DFT results

## Si2CGe (P-4m2), Al substituting for Si (next to 4 C), 25% Al
GFN1-xTB (tight binding) results
mean density of states in a window of roughly ±0.4 eV centred on E_F: 0.222 states/eV per atom

## CoLi2MnP2 (P-4m2, #115)
PBE results
remark: doubtful
mean density of states in a window of roughly ±0.4 eV centred on E_F: 0.519 states/eV per atom

## CTa2 (Pbcn, #60)
WC results
mean density of states in a window of roughly ±0.4 eV centred on E_F: 0.362 states/eV per atom

## NbSSe (P3m1, #156)
PBE+D3(BJ) results
remark: doubtful
mean density of states in a window of roughly ±0.4 eV centred on E_F: 0.689 states/eV per atom

## C2NbW (P-6m2, #187), P_C (next to 3 Nb and 3 W), on 1 of 16 sublattice sites
r²SCAN results
mean density of states in a window of roughly ±0.4 eV centred on E_F: 0.354 states/eV per atom

## fcc Ni
r²SCAN results
mean density of states in a window of roughly ±0.4 eV centred on E_F: 1.193 states/eV per atom
spin polarization P close to the Fermi level: -77.14 %
largest local magnetic moment (spin contribution): 0.732 μ_B
measured: ordered moment 0.6 μB (fcc, for Ni, 0 K, neutron diffraction)

## Ti3W3Al2C4 (P-3m1), neutral W vacancy (3-fold site), 48-atom cell
PBE results
mean density of states in a window of roughly ±0.4 eV centred on E_F: 0.350 states/eV per atom

## B2La (Fmmm, #69)
r2SCAN+SOC results
mean density of states in a window of roughly ±0.4 eV centred on E_F: 0.550 states/eV per atom